Within DFT (LDA), AgZnVO4 in I-4 (+0.8% biaxial strain in the (100) plane) is found to have a calculated energy gap of 1.9 eV. Within WC, CsRb3Br3I in Amm2, No. 38 (remark: doubtful: it includes the strain energy of another functional's geometry) is found to have a ΔE_mix vs. Cmmm Rb4Br3I and Cmmm Cs4Br3I of 4.846 meV per atom. SrSiAs2 in I-42d, No. 122 was studied in HLE16, where its average electronic part of the relative permittivity equals 8.865 and its zero-frequency electronic refractive index (directional average) equals 2.978. Within AM05, V6C3N2 in C2/m, No. 12 is found to have a D(E) averaged from about 0.4 eV below to about 0.4 eV above EF of 0.603 states/eV per atom. Within SevenNet-0 (machine-learned potential), InB4Sb5 in Imm2 is found to have an elastic-constant Debye temperature TD of 259.2 K. Within DFT-PBEsol, Ba2MoCuN in P4/mmm is found to have an E_form of 0.1 eV atom⁻¹. Within PET-OMAD-S (machine-learned potential), In6NP2As3 in P3m1, No. 156 ((0001) plane strained biaxially by -2%) is found to have a wavenumber of the lowest-lying optical phonon at the Brillouin zone centre (negative if imaginary) of 26.49 cm^-1. CdMg3S4 in Pmm2, No. 25 was studied in DFT (r2SCAN), where its wavenumber of the lowest-lying optical phonon at the Brillouin zone centre (negative if imaginary) equals 62.47 cm^-1, its average electronic part of the relative permittivity equals 4.124 and its zero-frequency electronic refractive index (directional average) equals 2.031.